Formula  Symmetry  Theory  Remark  Enthalpy of mixing ΔH_mix from the Fm-3m end members Ba2ScTaO6 and Sr2ScTaO6 [meV/atom]
BaSrScTaO6  F-43m  DFT-PBEsol  doubtful: the cell and its end members may not have kept one structure  4.478